Computed values

| formula | space group | case | theory | remark | result |
|---|---|---|---|---|---|
| w-aluminium nitride | - | Ca atom occupying an Al lattice site neighboring a Ti atom occupying an Al lattice site, charge +1, spin 1/2, about C1 symmetry, nucleus: Al with 4 N at 1.85 to 1.90 Å, 1.9 Å from the atom with the most spin, the higher in isotropic coupling's size of 2 such | PBEsol on HSE06 geometries | - | quadrupole coupling constant C_Q(²⁷Al) 5.02 MHz; Voronoi spin population of the atom -0.002 electrons |
| hafnium zirconate | Pc | Sc atom occupying a Hf lattice site neighboring a Ta atom occupying a Hf lattice site, polar orthorhombic phase, Hf and Zr in alternate (001) planes, charge -1, spin 1/2, about C1 symmetry, nucleus: Sc with 7 O at 2.07 to 2.39 Å, part of the defect, 3.52 Å from the atom with the most spin | r2SCAN on HSE06 geometries | not checked against measurements | e²qQ/h of ⁴⁵Sc -13.0 MHz |
| amorphous-phase Ga2O3 | - | O atom (bonded to 3 Ga; 2.76 Å from the defect) at interstitial H (charge -1; as H on metal; nearest metals Ga at 1.5 Å, Ga at 2.5 Å, Ga at 2.8 Å, Ga at 3.2 Å and Ga at 3.4 Å) | HSE06 on r2SCAN geometries | such values missed their lab check; a learned potential made the glass; usually not the lowest form at this charge | nuclear quadrupole coupling constant C_Q of ¹⁷O 6.98 MHz |
| the reactant complex of the gas-phase ligand exchange MoHCl3 + BH3 → MoH2Cl2 + BH2Cl | - | triplet | PW6B95-D3(BJ)//ωB97X-D3(BJ) | not checked against measurements | enthalpy change from the free reactants at 298 K -122.1 kJ mol⁻¹ |
| reaction Al(N(CH3)2)2(iPr-amd)* → Al(N(CH3)2)(iPr-amd)* + N(CH3)2* on Al-terminated Ni2Al3(10-11) | - | iPr-amd: N,N'-diisopropylacetamidinate | harmonic transition-state theory on RPBE//rev-vdW-DF2 | - | log10 of the rate constant of the forward reaction in s⁻¹ at 200 °C 9.7; log10 of the rate constant of the forward reaction in s⁻¹ at 300 °C 10.3; log10 of the rate constant of the forward reaction in s⁻¹ at 400 °C 10.7; lg(k_rev/s⁻¹) at 300 °C, site-normalised, unit coverages 4.8; base-10 logarithm of the reactive sticking coefficient at 300 °C -11.2 |
| surface reaction CH3CH(CH3)OH* → CH3CH(CH3)O* + H* over Ir(111) in the presence of 3.1 adsorbed acac groups per nm² | - | 1.61 nm² cell, acac: acetylacetonate | r2SCAN+rVV10//rev-vdW-DF2 | the same calculation in rev-vdW-DF2 missed its lab check on clean surfaces' barriers; the layer has a lower arrangement that the search missed; the search may have missed a lower arrangement of the layer | E_TS − E_IS, with the adsorbed reactant as initial state 1.02 eV; transition-state energy relative to the gas-phase reactant 0.22 eV |
| low quartz (silicon(IV) oxide) | - | As atom occupying a Si lattice site neighboring a C atom occupying an O lattice site, net magnetization 2 μB (q = +3), 1 μB (q = +2), metastable geometry for q = +2 | HISS | it has rearranged away from the named sites; one charge is never the lowest (negative U); the same atoms are lower as another defect; the spin is unsure; the pair isn't bound at some charges; an unsure charge correction; such values missed their lab check | full width at half maximum of the emission band at 0 K for electron capture at charge +3 0.67 eV |
| an adatom of Pt on free-standing monolayer 1T-HfSe2 | - | - | dielectric-dependent range-separated hybrid r2SCAN | a charge is only barely stable | stable defect charge q (E_F = midgap) 0.00 e; maximum stable charge state 2 e; lower limit of the stable charge-state range -2 e |
| monoclinic zirconium(IV) oxide | - | La atom occupying a Zr lattice site, charge +2, spin 3/2, about C1 symmetry, nucleus: Zr with 7 O at 2.03 to 2.33 Å, 9.43 Å from the atom with the most spin | HSE06 | a lower, rearranged state exists | e²qQ/h (⁹¹Zr) 25.8 MHz; EFG asymmetry parameter η 0.85; Voronoi spin population of the atom 0.005 electrons; net s-electron spin within the atom's projector augmented-wave sphere 0.001 electrons; local p-channel spin population (PAW-sphere projection) 0.002 electrons; N_d↑ − N_d↓ in the atom's PAW sphere 0.001 electrons |
| monoclinic hafnium(IV) oxide | P2_1/c | Mg atom occupying a Hf lattice site neighboring a vacant O site, O site, CN = 3 (Hf), d_avg = 2.08 Å, M = 1 μB (q = +1), 0 μB (q = 0) | HISS | one charge is never the lowest (negative U); such values missed their lab check | full width at half maximum of the emission band at 0 K for electron capture at charge +1 0.60 eV |
| amorphous InGaZnO_x (In/Ga/Zn molar ratio 2/3/1) | - | O atom (bonded to 3 Ga; 2.67 Å from the defect) at an O vacancy holding one H (charge +1; as H on metal; the missing O was bonded to 1 In and 2 Ga; nearest metals Ga at 1.8 Å, In at 1.9 Å, Ga at 2.8 Å, Ga at 3.3 Å and Ga at 3.4 Å) | r2SCAN | such values missed their lab check; a learned potential made the glass; the sign means little, as η is near 1 | nuclear quadrupole coupling constant C_Q of ¹⁷O -2.94 MHz; EFG asymmetry parameter η 0.97 |
| the gas-phase protolysis HfF4 + HN(CH3)2 → Hf(N(CH3)2)F3 + HF | - | - | PBE0-D3(BJ)//ωB97X-D3(BJ) | the same calculation in ωB97M-V missed its lab check on transition metals' reaction enthalpies | ΔH of reaction at 298 K 97.5 kJ mol⁻¹ |